DFT results

- tetragonal AgCr2BiBr8 [I422]: LDA (remark: not the ground state) maximum spin magnetic moment on a single atom 3.393 μB
- orthorhombic PF3 [Ama2], pressure: 0.5 GPa: rVV10 (remark: without LO-TO splitting) highest-frequency Γ mode without LO–TO splitting 775 1/cm
- monoclinic MgSnSiO5 [Cc]: MACE-MPA-0 (machine-learned potential) mean atomic volume 12 A^3/atom
- Ta6CN2 [P312]: PET-OMAD-S (machine-learned potential) lowest zone-centre optic mode frequency (negative when imaginary) 104.5 1/cm
- K3RbAg2Sb2 [Pm]: GGA-PBEsol mean atomic volume 34 A^3/atom
- orthorhombic MnRu2Bi [Immm]: MACE-MPA-0 (machine-learned potential) mean atomic volume 16 A^3/atom
- tetragonal ordered Mg0.2Cd0.8O [I4/m], biaxially strained by +1% in the (100) plane: HSE calculated smallest valence-to-conduction band gap at the same k-point 2.534 eV, strain energy 1.584 meV/atom, half-trace of the in-plane stress tensor (compression negative) 2.012 GPa
- monoclinic Lu3H3I2ClBr3 [Cm]: PET-OMat-S+D3(BJ) (machine-learned potential) formation energy from the elements -1.7 eV atom⁻¹
- rhombohedral Cu3TaS3Te [R3m]: TM mh* (harmonic average over directions) 0.593 m_e
- hexagonal ordered BCl1.5I1.5 [P-6]: LDA (remark: doubtful: it relaxed to a cell whose proportions differ from the given one's by over 8%) mean atomic volume 31 A^3/atom
- orthorhombic Ca3SeC3 [Cmmm]: GGA-PBEsol formation energy from the elements -0.6 eV atom⁻¹
- Cs2KRbAu4Se4 [Imm2]: HSE calculated energy band gap 2.5 eV